At the LDA level, a Sc-for-Mo substitution (Sc(Mo)) (site 1 of 2) in TiMo2VS8 (P3m1, no. 156) (1 out of 6) (remark: doubtful: it includes the strain energy of another functional's geometry) shows a substitution energy of 0.24 eV.

According to r2SCAN, V substituting for Mn in MnNiCu2 (I4/mmm) (1 in 9) has a substitution energy of 0.63 eV.